- S3Sb2, two-dimensional structure: GGA-PBEsol length of lattice vector a 3.808 Å, b-axis lattice constant 10.74 Å, ⟨dNN⟩ 2.510 Å, thickness between the outermost atoms 4.960 Å, average distance from S to the nearest atom 2.523 Å
- rhombohedral Cr2GeMnTe6 [R3, rhombohedral]: GGA-PBEsol length of lattice vector a 6.891 Å, length of lattice vector c 18.21 Å